DFT results

formula  symmetry  case  functional  remark  result
δ-AuSn  -  palladium-for-gold substitution (Pd(Au)), 1 in 16  PET-MAD-S 1.6 (machine-learned potential)  -  energy of substitution -0.70 eV
RuIrCu2Al8  P422, no. 89  neutral missing copper atom (V(Cu)) (next to 8 Al and 2 Ir), 48-atom cell  HSE06 hybrid DFT  -  electronic density of states near the Fermi level (within about 0.4 eV) 0.355 states/eV per atom
La6ZnGa5(001) surface  Immm, no. 71  7.9 Å film  HSE06 hybrid DFT  doubtful: it includes the strain energy of another functional's geometry  specific surface energy 0.97 J/m2
MoIr  -  (110) surface slab, about 10 Å thick ({100} on the underlying cubic axes), with Cu for the outermost Ir  HSE06 hybrid DFT  -  electronic density of states near the Fermi level (within about 0.2 eV) 0.608 states/eV per atom
Sc4Co3Ga  P4/mmm  -  GGA-PBEsol  -  theoretical E_gap 0.00 eV
CrCo5  Cm, no. 8  -  r2SCAN meta-GGA  doubtful  minimum optical phonon frequency ω_min at the Γ point (imaginary modes negative) 142.3 cm^-1
HMnOCl  Cmc21, no. 36  aluminum-for-manganese substitution (Al(Mn)), 1 in 8  r²SCAN+rVV10  -  theoretical widest band gap in the vicinity of the Fermi level 1.854 eV; theoretical energy gap between occupied and unoccupied states 0.343 eV
HfWMo2Si8  Cmmm, no. 65  neutral missing silicon atom (V(Si)) (next to 4 Mo, 5 Si and 1 W), 24-atom cell  GGA-PBEsol  -  electronic density of states near the Fermi level (within about 0.4 eV) 0.427 states/eV per atom
Mg5Ag4Cu  P4/mmm, no. 123  -  PET-OMat-S (machine-learned potential)  -  E_form -0.22 eV atom⁻¹
Sn2Ge3Se4Te(010) surface  Cm, no. 8  8.2 Å film  HSE06 hybrid DFT  -  theoretical E_gap 1.13 eV
TaPt2S2Se4  P3m1, no. 156  neutral missing selenium atom (V(Se)) (site 1 of 4), 36-atom cell, from the pure elements  rVV10  -  defect formation energy 1.55 eV
IrInO4  P21/c, no. 14  -  TASK  -  electronic density of states near the Fermi level (within about 0.4 eV) 0.490 states/eV per atom
SrHOI  C2/m, no. 12  -  GGA-PBEsol  -  E_form -1.98 eV atom⁻¹
ZrTiPt2Si2  Pmc21, no. 26  zinc-for-platinum substitution (Zn(Pt)) (next to 2 Pt, 4 Si, 4 Ti and 2 Zr), 1 in 8  GGA-PBEsol  -  energy of substitution 2.01 eV
tetragonal CePdAl3(100) surface  -  4.3 Å film  r²SCAN+D3(BJ)  -  electronic density of states near the Fermi level (within about 0.2 eV) 1.519 states/eV per atom
Ti6NbMoC4  R3m, no. 160  neutral missing carbon atom (V(C)) (next to 1 Mo, 1 Nb and 4 Ti), 24-atom cell  r2SCAN meta-GGA  -  mean outward relaxation of the nearest neighbours around the defect 0.018 Å; maximum host-atom displacement 0.136 Å